Simulation summary

orthorhombic K2TlCl3(001) slab (Immm), film 13.3 angstroms in thickness / HSE06 / E_vac − E_CBM: 1.02 eV
monoclinic ordered In0.75Ga0.25P0.25As0.75(010) slab (Cm), film 10.5 angstroms in thickness / HSE06 / γ_surf: 0.56 J/m^2
Mg6AuBi2 (P-62m) / r2SCAN / formation energy per atom: -0.36 eV atom⁻¹
ilmenite-type ZnGeO3, Cu_Zn defect, on 1 of 8 sublattice sites / AM05 / cell spin magnetic moment: 1 μ_B / largest local magnetic moment (spin contribution): 0.589 μ_B
orthorhombic Ta5Ga2Si (Fmmm) / PBEsol (remark: doubtful: it relaxed to a cell whose proportions differ from the given one's by over 8%) / D(E) averaged from about 0.4 eV below to about 0.4 eV above EF: 0.421 states/eV per atom
hexagonal BaPd5 (P6/mmm) / r2SCAN-L / D(E) averaged from about 0.4 eV below to about 0.4 eV above EF: 0.867 states/eV per atom
monoclinic Pb4SnSSe4(100) slab (C2/m), film 12.3 angstroms in thickness / r2SCAN / γ_surf: 0.35 J/m^2
monoclinic CsLiSe (P2_1/m) / HSE06 / calculated band gap Eg: 2.79 eV
orthorhombic FeNi2(001) slab (Cmcm), film 8.7 angstroms in thickness / r2SCAN+rVV10 (remark: doubtful: it includes the strain energy of another functional's geometry) / γ_surf: 2.84 J/m^2
monoclinic Sc3MoN4 (P2/c) / TM / D(E) averaged from about 0.4 eV below to about 0.4 eV above EF: 0.199 states/eV per atom
rhombohedral ordered In0.5Al0.5Te (R3m) / BEEF-vdW (remark: doubtful: it includes the strain energy of another functional's geometry) / formation energy per atom: -0.29 eV atom⁻¹
Pt3TaTeSe7, sheet / PBEsol / D(E) averaged from about 0.4 eV below to about 0.4 eV above EF: 0.409 states/eV per atom
Y2IrNi (P21/m), (100) surface, 15.6 Å film / PBEsol / work function Φ: 2.88 eV
Au8Ag3, (100) film, thickness ≈ 13 Å, indexed as {510} in the underlying cubic cell / HISS / calculated band gap Eg: 0.00 eV
A15 Nb3Te, Na_Nb defect, on 1 of 24 sublattice sites / PET-OMat-S (machine-learned potential) / substitution energy: 1.79 eV
ZnIn8, (100) film, ~10 Å thick ({110} of the parent cubic lattice), outermost In replaced by Mg / r2SCAN / work function Φ: 3.72 eV
Pd4Ni, (001) film, thickness ≈ 9 Å, indexed as {100} in the underlying cubic cell / r2SCAN / magnetic moment: 0.40 μB/atom
C-type Lu2Si2O7, Re_Si defect, on 1 of 6 sublattice sites / mTASK / cell spin magnetic moment: 1 μ_B / largest local magnetic moment (spin contribution): 0.912 μ_B
monoclinic Ir3Cu4Al3(100) slab (P2/m), film 22.5 angstroms in thickness / PBEsol / calculated band gap Eg: 0.00 eV
GeAs2Te4 (R-3m), Cl substituting for Ge, 1 in 4 / mBEEF (remark: doubtful: it includes the strain energy of another functional's geometry) / substitution energy: 0.51 eV
monoclinic ordered In0.2Al0.8As0.6Sb0.4(010) slab (Cm), film 6.3 angstroms in thickness / MS-B86bl / calculated lowest direct bandgap: 0.591 eV
Cd2Zn5S5Se2 (R3m), Sb substituting for S (site 4 of 5), 1 in 15 / r2SCAN+D3(BJ)-ATM / calculated maximum gap around the Fermi energy: 0.679 eV / calculated ε(lowest unoccupied) − ε(highest occupied): 0.000 eV
MoGeO2 (R-3m) / vdW-DF2 (remark: doubtful: it includes the strain energy of another functional's geometry) / formation energy per atom: -1.35 eV atom⁻¹
trigonal Nb3TiC2Sn2 (P3m1), Ti_Nb⁰ defect (site 3 of 3), 32-atom cell, μi = μi(pure element) / r2SCAN+SOC (remark: doubtful: it includes the strain energy of another functional's geometry) / E_form: -0.59 eV